Within GGA-PBEsol, In2Ga2B4As5P3 [No. 1] is found to have an average P nearest-neighbor distance of 2.004 Å.